r2SCAN+rVV10 predicts that O-covered Ru(0001) at a coverage of 7.9 O atoms/nm², starting from the clean surface (0.76 nm² surface cell) (remark: from a provisional projection) has a mean O-Ru ICOHP (added O bonded to 3 Ru, in an hcp hollow) of -3.54 eV and a mean O-Ru bond order ICOBI (added O bonded to 3 Ru, in an hcp hollow) of 0.48.